Simulation summary

At the r²SCAN+rVV10//rev-vdW-DF2 level, the conversion of adsorbed O₃ to adsorbed O₂ plus adsorbed oxygen on Ru(10-15) covered beforehand by 2.2 TMM per nm² (1.35 nm² cell, tmm: trimethylenemethane) (remark: the same calculation in rev-vdW-DF2 missed its lab check on clean surfaces' barriers; the layer rearranges into a lower form than its reference; an adsorbed state may be short-lived; it may split as it lands; the layer has a lower arrangement that the search missed; the layer rearranges into a higher form than its reference, and a lower one may exist; the search may have missed a lower arrangement of the layer; the barrier may be far too high, as the top wasn't joined to the reactant; no saddle, as the path falls straight to the products; further bonds break past the saddle) shows an energy at the proposed path's maximum minus that of the non-interacting adsorbed products of 4.14 eV.